Calculations on the reaction Ru(CH2CHCH2)2(cod)* + O* → Ru(CH2CHCH2)(CH2CCH2)(cod)* + OH* on Ru(0001) precovered with 7.5 O per nm² (1.59 nm² cell, cod: 1,5-cyclooctadiene) with harmonic transition-state theory on RPBE//rev-vdW-DF2 (remark: may be too fast, as any rise to the separated fragments isn't counted) yield a log10 of the forward rate constant in s⁻¹ (200 °C, per site at unit coverages) of -3.3, a log10 of the forward rate constant in s⁻¹ (300 °C, per site at unit coverages) of -0.5 and a log10 of the forward rate constant in s⁻¹ (400 °C, per site at unit coverages) of 1.5.

Calculations on the Rh(C2H4)2* → Rh(C2H4)* + C2H4* step on a mixed Al/Rh-terminated RhAl(110) slab carrying 4.0 co-adsorbed Al(CH3) per nm² (1.01 nm² cell) with harmonic transition-state theory on rev-vdW-DF2 (remark: this method missed its lab check on clean surfaces' barriers; an adsorbed state may be short-lived) yield a log10 of the forward rate constant in s⁻¹ (200 °C) of 7.4, a log10 of the forward rate constant in s⁻¹ (300 °C) of 8.7 and a log10 of the forward rate constant in s⁻¹ (400 °C) of 9.6.

With harmonic transition-state theory on optB88-vdW//rev-vdW-DF2, we obtain for CH2CH(ads) → C2H2(ads) + H(ads) on Al/Cu-terminated θ-CuAl2(101) (remark: the same calculation in rev-vdW-DF2 missed its lab check on barriers) a log10 of the forward rate constant in s⁻¹ (200 °C) of 1.5, a log10 of the forward rate constant in s⁻¹ (300 °C) of 3.5, a log10 of the forward rate constant in s⁻¹ (400 °C) of 4.9 and a log10 of the backward rate constant in s⁻¹ (300 °C, per site at unit coverages) of 4.3.

Calculations on the surface step Al(C2H5)* + H* → Al* + C2H6* on a RuAl(110) surface terminated by both Al and Ru with harmonic transition-state theory on optB88-vdW//rev-vdW-DF2 (remark: the same calculation in rev-vdW-DF2 missed its lab check on barriers) yield a log10 of the forward rate constant in s⁻¹ (200 °C, per site at unit coverages) of -4.7, a log10 of the forward rate constant in s⁻¹ (300 °C, per site at unit coverages) of -1.6, a log10 of the forward rate constant in s⁻¹ (400 °C, per site at unit coverages) of 0.6 and a log10 of the backward rate constant in s⁻¹ (300 °C, per site at unit coverages) of 1.6.

Calculations on the reaction Pt(CH3)(Cp)* → Pt(CH3)* + (Cp)* on Pt(111) with harmonic transition-state theory on optB88-vdW//rev-vdW-DF2 (remark: the same calculation in rev-vdW-DF2 missed its lab check on barriers; an adsorbate's ring lies on the surface, and has nearly left its metal; the saddle has no imaginary mode on a rigid slab) yield a log10 of the forward rate constant in s⁻¹ (200 °C) of 10.2, a log10 of the forward rate constant in s⁻¹ (300 °C) of 10.8 and a log10 of the forward rate constant in s⁻¹ (400 °C) of 11.2.

Calculations on the reaction PtCl2(CO)2* → PtCl2(CO)* + CO* on Si-terminated PtSi(011) (axes b < a < c) precovered with 5.7 I per nm² (1.58 nm² cell) with harmonic transition-state theory on r2SCAN+rVV10//rev-vdW-DF2 (remark: the same calculation in rev-vdW-DF2 missed its lab check on clean surfaces' barriers; the surface itself rearranges; it may split as it lands; the layer rearranges into a higher form than its reference, and a lower one may exist; getting through the layer probably has a higher barrier; only an estimate, as no saddle converged; may be too fast, as any rise to the separated fragments isn't counted) yield a log10 of the forward rate constant in s⁻¹ (200 °C) of -2.3, a log10 of the forward rate constant in s⁻¹ (300 °C) of 0.4 and a log10 of the forward rate constant in s⁻¹ (400 °C) of 2.3.

With harmonic transition-state theory on r2SCAN+rVV10//rev-vdW-DF2, we obtain for the CH3CHCH* → CH3CCH* + H* step on the (001) face of Al/Cu-terminated η2-CuAl, indexed with b < c < a (remark: the same calculation in rev-vdW-DF2 missed its lab check on barriers) a log10 of the forward rate constant in s⁻¹ (200 °C) of 2.7, a log10 of the forward rate constant in s⁻¹ (300 °C) of 4.4, a log10 of the forward rate constant in s⁻¹ (400 °C) of 5.6 and a log10 of the backward rate constant in s⁻¹ (300 °C, per site at unit coverages) of 6.2.

With harmonic transition-state theory on optB88-vdW//rev-vdW-DF2, we obtain for the surface step MoOCl4* + H* → MoOCl3* + HCl* on the Si-terminated Mo3Si(110) surface carrying 14.8 preadsorbed H per nm² (1.35 nm² cell) (remark: the same calculation in rev-vdW-DF2 missed its lab check on clean surfaces' barriers; the layer rearranges into a higher form than its reference, and a lower one may exist; it may split as it lands; the barrier may be too high, as the path starts above the reactants' lowest state; the barrier may be too low, as DFT didn't follow the whole path; may be too fast, as any rise to the separated fragments isn't counted) a log10 of the forward rate constant in s⁻¹ (200 °C, per site at unit coverages) of -6.5, a log10 of the forward rate constant in s⁻¹ (300 °C, per site at unit coverages) of -2.9 and a log10 of the forward rate constant in s⁻¹ (400 °C, per site at unit coverages) of -0.4.

Calculations on the reaction Ru(cyclo[CH2CHCHCHCHCH])* → Ru* + cyclo[CH2CHCHCHCHCH]* on Ru/Si-terminated CsCl-type RuSi(110) precovered with 14.4 Si per nm² (0.97 nm² cell) with harmonic transition-state theory on rev-vdW-DF2 (remark: this method missed its lab check on clean surfaces' barriers; only an estimate, as no saddle converged) yield a log10 of the forward rate constant in s⁻¹ (200 °C) of -10.9, a log10 of the forward rate constant in s⁻¹ (300 °C) of -6.5, a log10 of the forward rate constant in s⁻¹ (400 °C) of -3.4 and a log10 of the backward rate constant in s⁻¹ (300 °C, per site at unit coverages) of -5.7.

Calculations on the Al(CH3)3* → Al(CH3)2* + CH3* step on a mixed Al/Ni-terminated NiAl(110) slab carrying 2.1 co-adsorbed PF3 per nm² (0.94 nm² cell) with harmonic transition-state theory on optB88-vdW//rev-vdW-DF2 (remark: the same calculation in rev-vdW-DF2 missed its lab check on clean surfaces' barriers; may be too fast, as any rise to the separated fragments isn't counted) yield a log10 of the forward rate constant in s⁻¹ (200 °C) of 10.0, a log10 of the forward rate constant in s⁻¹ (300 °C) of 10.4, a log10 of the forward rate constant in s⁻¹ (400 °C) of 10.6 and a log10 of the reaction probability per collision from the gas (300 °C, if the layer doesn't block it) of -0.3.

With harmonic transition-state theory on r2SCAN+rVV10//rev-vdW-DF2, we obtain for the reaction CH3C(CH2)(CH3)NH2* + O* → CH3C(CH)(CH3)NH2* + OH* on the W(110) surface (remark: the same calculation in rev-vdW-DF2 missed its lab check on barriers) a log10 of the forward rate constant in s⁻¹ (200 °C, per site at unit coverages) of -0.6, a log10 of the forward rate constant in s⁻¹ (300 °C, per site at unit coverages) of 1.8, a log10 of the forward rate constant in s⁻¹ (400 °C, per site at unit coverages) of 3.5 and a log10 of the backward rate constant in s⁻¹ (300 °C, per site at unit coverages) of 5.8.

With harmonic transition-state theory on RPBE//rev-vdW-DF2, we obtain for the reaction ScCp3* → ScCp2* + (Cp)* on Sc/Si-terminated ScSi(010) (axes c < a < b) (remark: an adsorbate's ring lies on the surface, and has nearly left its metal; only an estimate, as no saddle converged) a log10 of the forward rate constant in s⁻¹ (200 °C) of 13.0, a log10 of the forward rate constant in s⁻¹ (300 °C) of 13.1 and a log10 of the forward rate constant in s⁻¹ (400 °C) of 13.1.

With harmonic transition-state theory on RPBE//rev-vdW-DF2, we obtain for the reaction Mo(CH2CHCH2)Cp(CO)* → Mo(CH2CHCH2)(CO)* + (Cp)* on Mo(321) (remark: an adsorbate's ring lies on the surface, and has nearly left its metal; the saddle is mainly another motion than the bond's breaking) a log10 of the forward rate constant in s⁻¹ (200 °C) of 11.1, a log10 of the forward rate constant in s⁻¹ (300 °C) of 11.4 and a log10 of the forward rate constant in s⁻¹ (400 °C) of 11.6.

Calculations on the reaction Ti(CH3)Cl3* → TiCl3* + CH3* on Si-terminated C49-TiSi2(021) (axes a < c < b) with harmonic transition-state theory on optB88-vdW//rev-vdW-DF2 (remark: the same calculation in rev-vdW-DF2 missed its lab check on barriers; an adsorbed state has a lower form, perhaps behind a barrier; DFT didn't follow the whole path) yield a log10 of the forward rate constant in s⁻¹ (200 °C) of 6.3, a log10 of the forward rate constant in s⁻¹ (300 °C) of 7.2 and a log10 of the forward rate constant in s⁻¹ (400 °C) of 7.9.

With harmonic transition-state theory on r2SCAN+rVV10//rev-vdW-DF2, we obtain for CH3CCH(ads) → CH3CC(ads) + H(ads) on CoSi2(110) with mixed Co/Si termination (remark: the same calculation in rev-vdW-DF2 missed its lab check on barriers) a log10 of the forward rate constant in s⁻¹ (200 °C) of -4.1, a log10 of the forward rate constant in s⁻¹ (300 °C) of -1.0, a log10 of the forward rate constant in s⁻¹ (400 °C) of 1.2, a log10 of the backward rate constant in s⁻¹ (300 °C, per site at unit coverages) of 5.2 and a log10 of the reaction probability per collision from the gas (300 °C) of 0.0.

With harmonic transition-state theory on RPBE//rev-vdW-DF2, we obtain for OC(O)CHCO* dissociation into CHC(O)O* and CO* on Rh(100) a log10 of the forward rate constant in s⁻¹ (200 °C) of 10.9, a log10 of the forward rate constant in s⁻¹ (300 °C) of 11.6, a log10 of the forward rate constant in s⁻¹ (400 °C) of 12.0 and a log10 of the backward rate constant in s⁻¹ (300 °C, per site at unit coverages) of 1.5.

With harmonic transition-state theory on r2SCAN+rVV10//rev-vdW-DF2, we obtain for AlH2Br* → AlHBr* + H* on D0₂₃-ZrAl3(110), Al-terminated (remark: the same calculation in rev-vdW-DF2 missed its lab check on barriers) a log10 of the forward rate constant in s⁻¹ (200 °C) of 9.4, a log10 of the forward rate constant in s⁻¹ (300 °C) of 10.1, a log10 of the forward rate constant in s⁻¹ (400 °C) of 10.6, a log10 of the backward rate constant in s⁻¹ (300 °C, per site at unit coverages) of 11.6 and a log10 of the reaction probability per collision from the gas (300 °C) of 0.0.

With harmonic transition-state theory on RPBE//rev-vdW-DF2, we obtain for the reaction N2H4* → 2 NH2* on Ir(211) precovered with 12.8 F per nm² (1.09 nm² cell) (remark: the layer rearranges into a higher form than its reference, and a lower one may exist) a log10 of the forward rate constant in s⁻¹ (200 °C) of -1.4, a log10 of the forward rate constant in s⁻¹ (300 °C) of 1.3, a log10 of the forward rate constant in s⁻¹ (400 °C) of 3.2 and a log10 of the backward rate constant in s⁻¹ (300 °C, per site at unit coverages) of 3.6.

With harmonic transition-state theory on RPBE//rev-vdW-DF2, we obtain for surface decomposition of CH3CHCH2* to CH2CHCH2* + H* on the Al termination of Ni2Al3(10-11) a log10 of the forward rate constant in s⁻¹ (200 °C) of 2.1, a log10 of the forward rate constant in s⁻¹ (300 °C) of 4.0, a log10 of the forward rate constant in s⁻¹ (400 °C) of 5.3, a log10 of the backward rate constant in s⁻¹ (300 °C, per site at unit coverages) of 3.6 and a log10 of the reaction probability per collision from the gas (300 °C) of -5.5.

Calculations on the reaction Zr(MeCp)(CH3)* → Zr(CH3)* + (MeCp)* on Si-terminated ZrSi2(021) (axes c < a < b) with harmonic transition-state theory on rev-vdW-DF2 (remark: this method missed its lab check on barriers; no saddle was found on the path) yield a log10 of the forward rate constant in s⁻¹ (200 °C) of -3.8, a log10 of the forward rate constant in s⁻¹ (300 °C) of -0.4, a log10 of the forward rate constant in s⁻¹ (400 °C) of 2.0 and a log10 of the backward rate constant in s⁻¹ (300 °C, per site at unit coverages) of 7.7.

With harmonic transition-state theory on RPBE//rev-vdW-DF2, we obtain for the decomposition of surface-bound SiCl4 to surface-bound SiCl3 and Cl on Si-terminated NiSi2(111) bearing an Cl precoverage of 8.7 per nm² (1.15 nm² cell) (remark: the surface itself rearranges; the barrier may be too high, as the path starts above the reactants' lowest state; the layer rearranges into a higher form than its reference, and a lower one may exist; the barrier may be too low, as DFT didn't follow the whole path; may be too fast, as any rise to the separated fragments isn't counted; the reactant is unbound in this method, so this means little) a log10 of the forward rate constant in s⁻¹ (200 °C) of -28.2, a log10 of the forward rate constant in s⁻¹ (300 °C) of -21.1 and a log10 of the forward rate constant in s⁻¹ (400 °C) of -16.0.

Calculations on Si3H8* → SiH3SiHSiH3* + H* on Co/Si-terminated CoSi(100) with 4.3 preadsorbed PF3 per nm² (1.17 nm² cell) with harmonic transition-state theory on r2SCAN+rVV10//rev-vdW-DF2 (remark: the same calculation in rev-vdW-DF2 missed its lab check on clean surfaces' barriers; the slab's lower magnetic state isn't used; further bonds break past the saddle) yield a log10 of the forward rate constant in s⁻¹ (200 °C) of -1.0, a log10 of the forward rate constant in s⁻¹ (300 °C) of 1.2, a log10 of the forward rate constant in s⁻¹ (400 °C) of 2.8 and a log10 of the reaction probability per collision from the gas (300 °C, if the layer doesn't block it) of -4.9.

With harmonic transition-state theory on RPBE//rev-vdW-DF2, we obtain for MoNBr3* dissociation to MoNBr2* and Br* on the Mo/N termination of β-Mo2N(001) a log10 of the forward rate constant in s⁻¹ (200 °C) of 12.0, a log10 of the forward rate constant in s⁻¹ (300 °C) of 12.1, a log10 of the forward rate constant in s⁻¹ (400 °C) of 12.2 and a log10 of the backward rate constant in s⁻¹ (300 °C, per site at unit coverages) of 11.1.

Calculations on CH3CCH(ads) → CH2CCH(ads) + H(ads) on HfN(100) with mixed Hf/N termination with harmonic transition-state theory on optB88-vdW//rev-vdW-DF2 (remark: the same calculation in rev-vdW-DF2 missed its lab check on barriers) yield a log10 of the forward rate constant in s⁻¹ (200 °C) of 1.7, a log10 of the forward rate constant in s⁻¹ (300 °C) of 3.6, a log10 of the forward rate constant in s⁻¹ (400 °C) of 4.9, a log10 of the backward rate constant in s⁻¹ (300 °C, per site at unit coverages) of -0.5 and a log10 of the reaction probability per collision from the gas (300 °C) of 0.0.

Calculations on SiH2I2* → SiH2I* + I* on Ni/Si-terminated NiSi(111) with 8.6 preadsorbed CO per nm² (1.16 nm² cell) with harmonic transition-state theory on RPBE//rev-vdW-DF2 (remark: the surface itself rearranges; it may split as it lands; the layer rearranges into a higher form than its reference, and a lower one may exist; the reactant is unbound in this method, so this means little) yield a log10 of the forward rate constant in s⁻¹ (200 °C) of -16.2, a log10 of the forward rate constant in s⁻¹ (300 °C) of -11.2 and a log10 of the forward rate constant in s⁻¹ (400 °C) of -7.7.

With harmonic transition-state theory on r2SCAN+rVV10//rev-vdW-DF2, we obtain for the bond scission of adsorbed SiClN(CH3)2 that gives N(CH3)2* and SiCl* on the Si-terminated (110) surface of Mo5Si3 (remark: the same calculation in rev-vdW-DF2 missed its lab check on barriers) a log10 of the forward rate constant in s⁻¹ (200 °C) of 1.1, a log10 of the forward rate constant in s⁻¹ (300 °C) of 3.0, a log10 of the forward rate constant in s⁻¹ (400 °C) of 4.3 and a log10 of the backward rate constant in s⁻¹ (300 °C, per site at unit coverages) of 0.8.

With harmonic transition-state theory on optB88-vdW//rev-vdW-DF2, we obtain for the reaction TaHCp2(NH)* → TaHCp2* + NH* on N-terminated ε-TaN(10-11) (remark: the same calculation in rev-vdW-DF2 missed its lab check on barriers) a log10 of the forward rate constant in s⁻¹ (200 °C) of 6.3, a log10 of the forward rate constant in s⁻¹ (300 °C) of 7.5 and a log10 of the forward rate constant in s⁻¹ (400 °C) of 8.4.

With harmonic transition-state theory on r2SCAN+rVV10//rev-vdW-DF2, we obtain for the reaction SiH2Cl2* → SiHCl2* + H* on Si-terminated IrSi(011) (axes b < a < c) precovered with 7.6 Si per nm² (1.57 nm² cell) (remark: the same calculation in rev-vdW-DF2 missed its lab check on clean surfaces' barriers) a log10 of the forward rate constant in s⁻¹ (200 °C) of 10.6, a log10 of the forward rate constant in s⁻¹ (300 °C) of 10.8, a log10 of the forward rate constant in s⁻¹ (400 °C) of 10.9 and a log10 of the reaction probability per collision from the gas (300 °C) of -1.3.